Calculated properties

TiCl4 adsorbed on bare rutile-phase GeO2(110), coverage 0.93 per nm², intact / r²SCAN+rVV10 (remark: not checked against measurements; partly dissociated, with a bond stretched by over 18%; depends on the slab's thickness; at best metastable, as a reacted form is lower in r2SCAN+rVV10) / energy of adsorption, negative when adsorption is favorable: -1.46 eV